Calculated properties

MS1 run on AgC₄N₃ [Ima2], at 4 GPa finished: theoretical band gap Eg = 3.64 eV
HSE06+D3(BJ) run on SiSe₂ [P6₃/mmc] (remark: doubtful: it relaxed to a cell whose proportions differ from the given one's by over 8%) finished: theoretical band gap Eg = 0.00 eV [observed: SiSe2 (phase not stated): band gap 2.4 eV]
r2SCAN run on Mg6Te5Se [C2/m], -3.6% uniaxial strain along [010], other dimensions held finished: theoretical band gap Eg = 0.86 eV
HSE06 run on Mg4Zn3CdTe8 [C2] finished: theoretical band gap Eg = 2.58 eV
LDA run on InGa₃Tl₄Se₈ [P3m1], +0.5% biaxial strain parallel to (0001) finished: theoretical band gap Eg = 0.00 eV
PBEsol run on Mg₂SnTe₄ [I4̄2m] finished: theoretical band gap Eg = 0.83 eV
HSE06 run on PbC₂O₄ [C2/c], -0.8% biaxial strain parallel to (010) finished: theoretical band gap Eg = 4.19 eV
HSE06 run on Hf₂PdN [Cmcm], +1% [100] uniaxial strain finished: theoretical band gap Eg = 0.00 eV